formula  symmetry  system  theory  remark  result
Ag2CdSiTe4  I-42m  -  SevenNet-l3i5 (machine-learned potential)  -  lowest Γ-point phonon frequency excluding acoustic modes (imaginary reported as negative) 27.01 1/cm
intermetallic Cr2FeAl  Pmmm  +1.2% equibiaxial strain in (001)  PET-OMat-S (machine-learned potential)  -  lowest Γ-point phonon frequency excluding acoustic modes (imaginary reported as negative) 142.2 1/cm
CdZn6S7  R3m  -  r²SCAN  -  lowest Γ-point phonon frequency excluding acoustic modes (imaginary reported as negative) 31.76 1/cm; mean clamped-ion dielectric constant 5.471; polarization-averaged long-wavelength refractive index 2.339; birefringence (ne − no) 0.017
In2SeS  Pmn21  -  GGA-PBEsol  doubtful: it relaxed to a cell whose proportions differ from the given one's by over 8%  lowest Γ-point phonon frequency excluding acoustic modes (imaginary reported as negative) 35.02 1/cm; mean clamped-ion dielectric constant 12.23; average lattice thermal conductivity at room temperature 2.855 W/mK; average κL at room temperature (isotopically pure) 2.870 W/mK; polarization-averaged long-wavelength refractive index 3.498
intermetallic AgCu  P4/mmm  -  N12  -  lowest Γ-point phonon frequency excluding acoustic modes (imaginary reported as negative) 154.9 1/cm
CdPb4S2Se3  Imm2  in the CdHg4S2Se3 lattice  PET-MAD-S 1.6 (machine-learned potential)  -  lowest Γ-point phonon frequency excluding acoustic modes (imaginary reported as negative) -93.55 1/cm
Zr2MoPd  P4/mmm  -  r²SCAN  -  lowest Γ-point phonon frequency excluding acoustic modes (imaginary reported as negative) 92.64 1/cm; phonon-limited in-plane resistivity ρab at room temperature 21.56 micro-ohm cm; c-axis electron-phonon resistivity at room temperature 22.14 micro-ohm cm; λep 0.451; mean free path le of conduction electrons at room temperature 7.619 nm
3R-MoSe2  -  -3% uniaxial deformation along [11-20], cell otherwise fixed  HSE06+D3  -  lowest Γ-point phonon frequency excluding acoustic modes (imaginary reported as negative) 178.5 1/cm
LiRh2Al  Fm-3m  on the lattice of MnRh2Al  r²SCAN  -  lowest Γ-point phonon frequency excluding acoustic modes (imaginary reported as negative) 147.7 1/cm
strontium calcium scandium oxide (SrCaSc4O8)  F-43m  +1.5% equibiaxial strain in (110)  HSE  -  lowest Γ-point phonon frequency excluding acoustic modes (imaginary reported as negative) 153.0 1/cm
wurtzite MgSe  -  -4.5% equibiaxial strain in (10-10)  BLYP  -  lowest Γ-point phonon frequency excluding acoustic modes (imaginary reported as negative) 52.63 1/cm
Cd2Sn2P3Sb  C2  biaxially strained by +4.5% in the (010) plane, cell otherwise fixed  r²SCAN  -  lowest Γ-point phonon frequency excluding acoustic modes (imaginary reported as negative) 54.00 1/cm